First-principles data

[PET-MAD (a learned potential)] O2 on Al(111) with no preadsorbed species: O2 dissociation barrier = 0.00 eV, O2 dissociative adsorption energy = -10.9 eV
[r2SCAN (our DFT code, relaxing)] Σ9(114) grain boundary in Cu with substitutional S at the loose site: segregation energy per defect = -0.285 eV, boundary energy = 0.543 J/m², excess volume = 0.882 Å
[r2SCAN (our DFT code, on a learned potential's structure)] Σ5(310) boundary in molybdenum with O occupying interstice 1 and C occupying interstice 2: specific resistance = 1.693 fΩ m²
[r2SCAN (VASP, relaxed)] In for Si in plane 2 (site 3, with 4 Si as neighbours) at a contact of amorphous Ti0.33Si0.67 on Si, sample 4: segregation energy from the bulk = -0.598 eV, shift of the electron barrier = 0.385 eV, volume added by the dopant = 8.63 Å³
[PET-MAD (a learned potential, unrelaxed)] silicon contacted by amorphous Ti0.50Si0.50 (sample 3) with P in place of Si at site 1 of plane 5 (4 neighboring Si atoms): segregation energy from the bulk = 0.195 eV
[HSE06+SOC] Sn for Si in plane 4 (site 3, with 4 Si as neighbours) at a contact of amorphous Ni0.50Si0.50 on Si, sample 4: segregation energy from the bulk = 0.0171 eV, shift of the electron barrier = -0.0319 eV
[BEEF-vdW (VASP, free layers: 2, k points: 12, layers: 4)] oxygen on Be(0001): O adsorption energy at 1/4 ML = -3.84 eV, O adsorption energy from 1/4 to 1/2 ML = -3.54 eV, O adsorption energy from 1/2 to 1 ML = -1.18 eV, change in work function at 1/4 ML = 0.30 eV, upright O vibration at 1/4 ML = 473 cm⁻¹
[LDA (SIESTA, on a learned potential's structure, single-ζ)] model 2 of the Σ5(310) boundary in cobalt: specific resistance = 0.6159 fΩ m²
[LDA (Quantum ESPRESSO, on a learned potential's structure)] a Σ11(113) grain boundary in Ir with C in hole 1: segregation energy per defect = -0.331 eV
[r2SCAN (VASP, relaxed)] B for Ge in plane 4 (site 4, with 1 Ge and 3 Si as neighbours) at a contact of amorphous Ti0.33(Si,Ge)0.67 on Si0.5Ge0.5, sample 2: segregation energy from the bulk = 0.373 eV, shift of the electron barrier = 0.647 eV, volume added by the dopant = -13.2 Å³
[BEEF-vdW (Quantum ESPRESSO)] O2 on a monolayer of Zn on Os(0001), with oxygen at 1/4 ML (remark: may be unconverged): work function before O2 arrives = 5.52 eV
[PET-MAD (a learned potential)] a (31-40) grain boundary in Ru, second form: boundary energy = 1.72 J/m², excess volume = 0.285 Å